First-principles data

formula & system & method & density of states within about 0.4 eV of the Fermi level [states/eV per atom] \\
\hline
milotaite (PdSbSe) & Br_Se, 1 out of 8 & GGA-PBEsol & 0.375 \\